Simulation summary

crystal & space group & method & result \\
\hline
BaCeAcN3 & P21/m & r²SCAN & electron DOS mass m$_{de}$ 7.6 mₑ; conduction band effective density of states N$_{c}$ at room temperature 5.3e+20 cm⁻³; energy separation between the two lowest conduction bands 0.00 eV; hole mass 0.82 mₑ; density of states effective mass of holes 0.96 mₑ; hole effective density of states (Nv) at room temperature 2.4e+19 cm⁻³ \\
C18H30CdN4O6S2 & P-1 & r2SCAN+rVV10 & electron DOS mass m$_{de}$ 15 mₑ; conduction band effective density of states N$_{c}$ at room temperature 1.4e+21 cm⁻³; energy separation between the two lowest conduction bands 0.86 eV; hole mass 11 mₑ; density of states effective mass of holes 11 mₑ; hole effective density of states (Nv) at room temperature 8.7e+20 cm⁻³ \\
SeS & C2 & r2SCAN+rVV10 & electron DOS mass m$_{de}$ 1.3 mₑ; conduction band effective density of states N$_{c}$ at room temperature 3.5e+19 cm⁻³; energy separation between the two lowest conduction bands 0.36 eV; hole mass 0.92 mₑ; density of states effective mass of holes 1.5 mₑ; hole effective density of states (Nv) at room temperature 4.8e+19 cm⁻³ \\
RbLi2(IO3)3 & P21/c & r²SCAN & electron DOS mass m$_{de}$ 8.4 mₑ; conduction band effective density of states N$_{c}$ at room temperature 6.1e+20 cm⁻³; energy separation between the two lowest conduction bands 0.00 eV; hole mass 6.1 mₑ; density of states effective mass of holes 9.1 mₑ; hole effective density of states (Nv) at room temperature 6.9e+20 cm⁻³ \\
trigonal Br6 Er1 Ge1 Tl1 & P312 & r2SCAN+rVV10 & electron DOS mass m$_{de}$ 4.3 mₑ; conduction band effective density of states N$_{c}$ at room temperature 2.2e+20 cm⁻³; energy separation between the two lowest conduction bands 0.12 eV; hole mass 1.7 mₑ; density of states effective mass of holes 1.7 mₑ; hole effective density of states (Nv) at room temperature 5.7e+19 cm⁻³ \\
MnAsO4 & Cmmm & r2SCAN+U & electron DOS mass m$_{de}$ 21 mₑ; conduction band effective density of states N$_{c}$ at room temperature 2.4e+21 cm⁻³; splitting between the lowest CB and the next like-spin CB 0.01 eV; hole mass 3.1 mₑ; density of states effective mass of holes 9.3 mₑ; hole effective density of states (Nv) at room temperature 7.1e+20 cm⁻³ \\
ZnBeS2 & R3m & r²SCAN & electron DOS mass m$_{de}$ 0.95 mₑ; conduction band effective density of states N$_{c}$ at room temperature 2.3e+19 cm⁻³; energy separation between the two lowest conduction bands 0.86 eV; hole mass 0.68 mₑ; density of states effective mass of holes 1.6 mₑ; hole effective density of states (Nv) at room temperature 5.3e+19 cm⁻³ \\
trigonal Li2 N2 Ti1 & P$\bar{3}$m1 & r²SCAN & electron DOS mass m$_{de}$ 2.6 mₑ; conduction band effective density of states N$_{c}$ at room temperature 1e+20 cm⁻³; energy separation between the two lowest conduction bands 1.75 eV; hole mass 0.50 mₑ; density of states effective mass of holes 1.3 mₑ; hole effective density of states (Nv) at room temperature 3.7e+19 cm⁻³ \\